α-cristobalite SiO2(101) slab bearing 4.9 single silanols (≡Si-OH) per square nanometer of surface, band of the Si-O stretch of OH bonded to Hf and Si (one mode per cell) at the reacting site after the step O-H* + Hf(NEt2)4 → O-Hf(NEt2)3* + HNEt2, 1.6 nm² supercell by rev-vdW-DF2 (remark: such values missed their lab check in r2SCAN+rVV10; the product may have lower forms) -> harmonic wavenumber 844 1/cm